Calculated properties

* amorphous InGaZnO4 quenched at 3 K/ps, O atom (bonded to 2 In and 1 Ga; 2.77 Å from the defect) at an O vacancy holding one H (charge +1; as H on metal; the missing O was bonded to 1 Ga and 2 Zn; nearest metals Ga at 1.5 Å, Zn at 2.0 Å, Zn at 2.6 Å, Ga at 2.9 Å and Ga at 2.9 Å): r²SCAN (remark: not checked against measurements; a learned potential made the glass; includes a lasting rearrangement of the glass; without the cell's charged background, about 0.2 eV higher per unit of positive charge; with the core hole its sign may differ) O 1s binding energy shift without final-state effects, relative to the O average in the defect-free film -0.02 eV, initial-state oxygen 1s core-electron binding energy minus that of the same atom without the defect -0.01 eV